HSE06 run on lutetium monosilicide (LuSi) (space group Cmcm), on the lattice of HfSi finished: calculated band gap = 0.0 eV; vs lab value: unstrained LuSi (Cmcm): band gap = 0 eV (metallic, no gap)
r2SCAN run on AuIn3Sb2Te2 (space group P-4m2) (remark: without LO-TO splitting) finished: highest phonon wavenumber at q = 0 (without LO–TO splitting) = 179 1/cm
SevenNet-0 (machine-learned potential) run on molybdenum nitride (Mo3N2) (space group R-3m) finished: lowest Γ-point phonon frequency excluding acoustic modes (imaginary reported as negative) = 67.72 1/cm
r2SCAN run on FrCdI2Cl (space group P4/mmm) finished: ΔHf = -1.4 eV atom⁻¹
revTPSS run on ordered AlP0.75As0.25 (space group P-4m2), +0.8% uniaxial strain along [100] finished: ΔE vs. the undeformed cell = 0.497 meV per atom, σ (uniaxial, tension positive) = 0.953 GPa
r2SCAN+D3(BJ) run on TaNb3Se2 (space group P4mm), -3% biaxial strain in the (001) plane finished: cell length a = 3.277 Å, unit-cell parameter c = 10.11 Å, density = 9.445 g/cc, mean NN distance = 2.679 Å, minimum first-shell coordination distance d_min of Se = 2.619 Å, longest Se–neighbour distance in the first coordination sphere = 2.914 Å
r2SCAN run on titanium aluminide (TiAl) (space group Cm) finished: ΔHf = -0.3 eV atom⁻¹; vs lab value: TiAl (δ): formation enthalpy = -73.9 kJ/mol
PET-MAD-S 1.6 (machine-learned potential) run on RaPbSO6 (space group P312) finished: compression modulus = 93 GPa
PET-OMat-S (machine-learned potential) run on ruthenium palladium platinum oxide (Ru2PdPtO8) (space group Immm) (remark: without LO-TO splitting) finished: highest phonon wavenumber at q = 0 (without LO–TO splitting) = 689 1/cm
SevenNet-l3i5 (machine-learned potential) run on Ni4SnSiO8 (space group F-43m), at 4 GPa finished: lowest Γ-point phonon frequency excluding acoustic modes (imaginary reported as negative) = 124.6 1/cm
r2SCAN run on YInSi2O7 (space group C2) finished: mean nearest-neighbour (NN) distance of indium for a coordination number of 6 = 2.178 Å, mean nearest-neighbour (NN) distance of yttrium for a coordination number of 6 = 2.277 Å
r2SCAN run on scandium indium aluminum nitride (Sc3In3AlN7) (space group R3m) finished: average volume per atom = 11 A^3/atom
PBE0 run on In2NP (space group P3m1), at 1 GPa finished: calculated band gap = 0.4 eV
r2SCAN run on intermetallic NiAuPb2 (space group P-3m1), -1.2% biaxial strain in the (10-10) plane finished: density of states within about 0.2 eV of the Fermi energy = 0.539 states/eV per atom, ⟨vF⟩ = 7.205 10⁵ m/s, ΔE vs. the undeformed cell = 2.515 meV per atom, ⟨σ∥⟩ (tension positive) = -1.485 GPa
HSE06 run on MoFe2GaN (space group P4/mmm) (remark: doubtful) finished: largest atomic spin magnetic moment = 2.590 Bohr magnetons
HSE06 run on LuO3 (space group Cmcm), +1% biaxial strain in the (001) plane finished: density of states within about 0.2 eV of the Fermi energy = 0.310 states/eV per atom, ΔE vs. the undeformed cell = 1.227 meV per atom, ⟨σ∥⟩ (tension positive) = 1.702 GPa